DFT results

Sc2Ge2Se5 (P-3m1) was studied in rev-vdW-DF2, where its formation enthalpy equals -1.03 eV atom⁻¹. Within DFT-LDA, a freestanding sheet of GeSb2S2Te2 (R3m) (1 monolayer) is found to have a formation enthalpy of -0.13 eV atom⁻¹.